{"formula": "TaO", "sg": "Pm-3m", "xc": "PBEsol, quasi-harmonic to first order", "average linear thermal expansion coefficient at 300 K (PBEsol) [ppm/°C]": 5.1, "average linear thermal expansion coefficient from 300 to 1000 K calculated with PBEsol [ppm/°C]": 6.1, "average Grüneisen parameter at 300 K (PBEsol)": 1.55}
{"formula": "In4GeSiS4", "sg": "P21/m", "xc": "HSE06 hybrid DFT", "theoretical band gap Eg [eV]": 1.57}